Calculated properties

According to HSE06, P_Si in zircon-type HfSiO4 (charge -2, spin 1/2, about C1 symmetry, nucleus: O with 2 Hf at 1.93 to 2.01 Å, 2.62 Å from the atom with the most spin) (remark: this charge is never the stable one) has a net p spin on the atom (in its PAW sphere) of 0.013 electrons.

According to r2SCAN-D4//ωB97X-D3(BJ), the gas-phase dissociative ionization e⁻ + GaMe2(iBu) → GaMe(iBu)⁺ + CH3 + 2 e⁻ (remark: not checked against measurements) has a thermochemical threshold energy at 0 K of 8.68 eV.

At the r2SCAN+rVV10 level, one hydrogen atom on suspended monolayer 1H-WS2 with a single top-side sulfur vacancy (where it lands from below) shows a computed gap between the filled and empty levels at Γ (in a periodic sheet of 80 atoms) of 0.55 eV.

At the rev-vdW-DF2 level, the reaction Co(Cp)* + H* → Co* + CpH* on Si-terminated CoSi2(111) (remark: this method missed its lab check; the saddle is only one stage's, and another may be higher; DFT didn't follow the whole path) shows an activation barrier from the separately adsorbed reactants of 1.89 eV.

According to RPBE//rev-vdW-DF2, MoSi2-type Ti2Zn (remark: not checked against measurements) has an energy of formation of -0.15 eV/atom.

According to ωB97M(2)//PBE0-D3(BJ), the gas-phase reaction BCl2(OSiMe3) → BCl2 + OSiMe3 (remark: not checked against measurements) has a bond dissociation enthalpy at 298 K of 635.4 kJ/mol.

According to HISS, an In dangling bond (backed by two P and one O) near the interface of Al2O3 on In-terminated InP(001) (0.5 Å into the InP from interface 1, the upper cation-terminated (001) face of InP against Al2O3, total charge 0, reaction: In• + H2 → In-H + H) (remark: one path at one site in one model; the released atom ends up bonded, not free; not checked against measurements) has an energy of the initial state relative to the neutral dangling bond alone and H2 in the gas of 0.04 eV, an energy of the transition state relative to the neutral dangling bond alone and H2 in the gas of 1.24 eV and a reaction energy from separated reactants to separated products of 1.67 eV.

At the r2SCAN+rVV10//rev-vdW-DF2 level, Co/Si-terminated CoSi(100) with adsorbed SiH2I (remark: the same calculation in rev-vdW-DF2 missed its lab check; the slab's lower magnetic state isn't used) shows a formation energy (against SiH4(g), HI(g) and H2(g)) of -3.03 eV.